| Formula | System | Functional | Remark | Result |
|---|---|---|---|---|
| a-Si$_{3}$N$_{4}$ with 4.3 NH$_{2}$/nm² and 4.3 NH/nm² | reaction N-H* + MoCl5 → N-MoCl4* + HCl at a full inhibitor layer of CF3C2H4SH (bound by CF3C2H4SH + NH2* → C3H4SF3* + NH3; 3.4 per nm²), surface cell area 1.16 nm² | optB88-vdW//r2SCAN+rVV10 | not checked against measurements; from a constrained structure, not a true saddle; its edge-sharing tetrahedra may be unusually reactive; one patch of a glass that a learned potential made; the slab has a lower form | ΔE$_{TS}$ (vs. separated reactants) 0.53 eV; activation energy E$_{a}$ referenced to the adsorbed state 1.32 eV; transition-state destabilization by the inhibitor (positive if raised), inhibited minus uninhibited surface at their respective best sites 1.55 eV |
| Cu3Au-type ScPt$_{3}$ | structure optimized with r2SCAN | r2SCAN with spin–orbit coupling + Boltzmann transport with a constant mean free path | the same calculation in r2SCAN missed its lab check | low-field ordinary Hall constant at 295 K (positive if hole-like) 2.44 ×10⁻¹⁰ m³/C |
| gas-phase ion-pair formation e⁻ + Zr(SiH3)(OMe)3 → Zr(SiH3)(OMe)2⁺ + OCH3⁻ + e⁻ | - | B2GP-PLYP-D3(BJ)//ωB97X-D3(BJ) | not checked against measurements | thermochemical reaction threshold ΔE(0 K) 9.77 eV |
| gaseous Co(iPr-dad)2 | iPr-dad: 1,4-diisopropyl-1,4-diazabutadiene | ωB97M(2)//PBE0-D3(BJ) | - | energy of the broken-symmetry quartet relative to the broken-symmetry doublet 36.2 kJ/mol |